Calculated properties

gas-phase ligand exchange CuCl + Al(N(CH3)2)3 → Cu(N(CH3)2) + Al(N(CH3)2)2Cl / ωB97X-D3(BJ) / Cu-Cl distance (reacting bond in the first reactant): 2.08 Å / Cu-Cl Mayer bond order (reacting bond in the first reactant): 0.94 / Hirshfeld charge on the Cu in the first reactant: 0.42 e / Al-N distance (reacting bond in the second reactant): 1.78 Å / Al-N Mayer bond order (reacting bond in the second reactant): 1.11 / Hirshfeld charge on the Al in the second reactant: 0.58 e